Compound, Symmetry, Case, Theory, Volume [Å³/atom]
Ca2BeO3, Cmcm, -, DFT (r2SCAN), 12
CoPd7S2, P1, -, DFT (r2SCAN), 15
AlMoO3(PO4), P21/c, -, r²SCAN+rVV10, 13
UReO6, P21/c, -, r²SCAN+rVV10, 16
Zr5NiPb3, P63/mcm, -, DFT (r2SCAN), 22
LiHgAs, Pnma, -, r²SCAN+rVV10, 21
CoZr3S6, Pc, -, DFT (r2SCAN), 21
SrNbWO6, Pmn21, -, DFT (r2SCAN), 13
FeCoAl3, Cmmm, -, DFT (r2SCAN), 12
AgCuTh2N2Te2, P-4m2, -, DFT (r2SCAN), 21
LaNi2Pt3, P6/mmm, -, DFT (r2SCAN), 17
ZnGa2Se4, P21/m, -, r²SCAN+rVV10, 23
Ag2TaSbO6, C2/c, -, SCAN, 14
NiAl3Ge3, Pmm2, -, DFT (r2SCAN), 18
LuTiO3, Cc, -, r²SCAN+U, 12
PtAl4Ge, I41/amd, non-spin-polarized, DFT (r2SCAN), 18
GeNbO4, Pna21, -, DFT (r2SCAN), 12
Ga2GeTe4, P-3m1, -, r²SCAN+rVV10, 31
Lu2Mn3Ru, P63/mmc, -, DFT (r2SCAN), 18
Ca4Mg3H14, P-62m, -, DFT (r2SCAN), 11
YRhOsS5, C2/m, -, r²SCAN+rVV10, 17
LaGeO2(PO4), P-1, -, r²SCAN+rVV10, 12
CaMnBeAs2, P3m1, -, DFT (r2SCAN), 20
ScSbS3, R-3, -, r²SCAN+rVV10, 23